When C randomly substituted for Si in CoSi₂ (No. 225) (9% of Si sites, equivalent to 5.8 per 100 total lattice sites) is calculated with PBEsol (remark: many defects may have changed form on relaxing; not fully relaxed), the shortest C–C distance is 2.85 Å, the minimum interatomic distance r_min for C-Co pairs is 1.82 Å, the minimum interatomic distance r_min for C-Si pairs is 1.91 Å, the shortest Co–Co distance is 2.46 Å, the minimum interatomic distance r_min for Co-Si pairs is 2.17 Å and the shortest Si–Si distance is 2.37 Å.

When C randomly substituted for N in HfN (No. 225) (12% of N sites, equivalent to 5.8 per 100 total lattice sites) is calculated with PBEsol, the shortest C–C distance is 3.18 Å, the minimum interatomic distance r_min for C-N pairs is 3.15 Å, the minimum interatomic distance r_min for C-Hf pairs is 2.22 Å, the shortest N–N distance is 3.14 Å, the minimum interatomic distance r_min for N-Hf pairs is 2.23 Å and the shortest Hf–Hf distance is 3.13 Å.

We ran PBEsol on C randomly substituted for Si in WSi₂ (No. 139) (5% of Si sites, equivalent to 3.2 per 100 total lattice sites) (remark: many defects may have changed form on relaxing) and found that its shortest C–C distance is 3.26 Å, its minimum interatomic distance r_min for C-W pairs is 2.20 Å, its minimum interatomic distance r_min for C-Si pairs is 1.99 Å, its shortest W–W distance is 3.03 Å, its minimum interatomic distance r_min for W-Si pairs is 2.49 Å and its shortest Si–Si distance is 2.52 Å.

When randomly distributed C interstitials in RhAl (No. 221) (2.8 defects per 100 lattice sites) is calculated with PBEsol (remark: a cell changed shape, which a film might not allow), the shortest C–C distance is 2.74 Å, the minimum interatomic distance r_min for C-Al pairs is 1.86 Å, the minimum interatomic distance r_min for C-Rh pairs is 2.06 Å, the shortest Al–Al distance is 2.49 Å, the minimum interatomic distance r_min for Al-Rh pairs is 2.40 Å and the shortest Rh–Rh distance is 2.83 Å.

When randomly placed C atoms on Si sites in NiSi (Pnma) (12.0 per 100 lattice sites, or 24% of the Si sites) is calculated with PBEsol (remark: many defects may have changed form on relaxing; not fully relaxed), the shortest C–C distance is 2.77 Å, the minimum interatomic distance r_min for C-Si pairs is 1.91 Å, the minimum interatomic distance r_min for C-Ni pairs is 1.82 Å, the shortest Si–Si distance is 2.41 Å, the minimum interatomic distance r_min for Si-Ni pairs is 2.16 Å and the shortest Ni–Ni distance is 2.35 Å.

When Mo₅₄Si₃₆C₁₀ (amorphous) (generated by melt quenching) is calculated with PBEsol (remark: a learned potential made the glass), the minimum C–C interatomic distance is 2.67 Å, the shortest d(C–Si) is 1.88 Å, the shortest d(C–Mo) is 1.99 Å, the minimum Si–Si interatomic distance is 2.28 Å, the shortest d(Si–Mo) is 2.34 Å and the minimum Mo–Mo interatomic distance is 2.47 Å.

We ran PBEsol on a random distribution of carbon vacancies in WC (No. 187) (12% of C sites, equivalent to 5.9 per 100 total lattice sites) and found that its shortest C–C distance is 2.80 Å, its minimum interatomic distance r_min for C-W pairs is 2.13 Å and its shortest W–W distance is 2.64 Å.

When randomly distributed C interstitials in Co (No. 194) (3.1 per 100 host sites, ferromagnetic initial configuration) is calculated with PBEsol, the shortest C–C distance is 2.57 Å, the minimum interatomic distance r_min for C-Co pairs is 1.80 Å and the shortest Co–Co distance is 2.32 Å.

We ran PBEsol on Ta₅₄Al₃₆C₁₀ (amorphous) (generated by melt quenching) (remark: a learned potential made the glass) and found that its minimum C–C interatomic distance is 2.71 Å, its shortest d(C–Al) is 1.91 Å, its shortest d(C–Ta) is 2.06 Å, its minimum Al–Al interatomic distance is 2.43 Å, its shortest d(Al–Ta) is 2.53 Å and its minimum Ta–Ta interatomic distance is 2.56 Å.

When randomly placed C vacancies in TaC (Fm-3m) (12.0 per 100 lattice sites, or 24% of the C sites) is calculated with PBEsol, the shortest C–C distance is 3.03 Å, the minimum interatomic distance r_min for C-Ta pairs is 2.11 Å and the shortest Ta–Ta distance is 2.99 Å.

We ran PBEsol on Ti₃₆Al₅₄C₁₀ (amorphous) (generated by melt quenching) (remark: some light atoms bonded to each other; a learned potential made the glass) and found that its minimum C–C interatomic distance is 1.42 Å, its shortest d(C–Ti) is 1.99 Å, its shortest d(C–Al) is 1.95 Å, its minimum Ti–Ti interatomic distance is 2.54 Å, its shortest d(Ti–Al) is 2.50 Å and its minimum Al–Al interatomic distance is 2.45 Å.

When a random distribution of carbon vacancies in TiC (No. 225) (6% of C sites, equivalent to 2.9 per 100 total lattice sites) is calculated with PBEsol, the shortest C–C distance is 2.99 Å, the minimum interatomic distance r_min for C-Ti pairs is 2.02 Å and the shortest Ti–Ti distance is 2.92 Å.

We ran PBEsol on amorphous Cu65C35 (melt-quenched) (remark: some light atoms bonded to each other; not fully relaxed; a learned potential made the glass) and found that its minimum C–C interatomic distance is 1.28 Å, its shortest d(C–Cu) is 1.82 Å and its minimum Cu–Cu interatomic distance is 2.33 Å.